First-principles data

Crystal, Symmetry, Functional, Electron effective mass [electron masses]
C8H12CaN2O8, P21/c, r2SCAN+rVV10, 3.80